Calculated properties

crystal & system & theory & remark & C_Q (e²qQ/h) of ⁷¹Ga [MHz] & EFG asymmetry parameter η \\
\hline
a-InGaZnO$_4$ cooled at a rate of 3 × 10¹² K/s & Ga atom (bonded to 4 O at 1.82 to 1.86 Å), defect-free, quenched sample 5 & r²SCAN & such values missed their lab check; a learned potential made the glass & 5.8 & 0.71 \\